Simulation summary

With r2SCAN meta-GGA, we obtain for the oxygen–silicon complex (O_As–Si_As) in zinc-blende GaAs (space group F-43m, No. 216) (charge 0) a mean Bader charge per atom for 4 As atoms lying 5.1 Å from the defect center of -0.67 e and a net atomic charge from Bader analysis for one As atom 5.8 Å from the center of the defect of -0.67 e.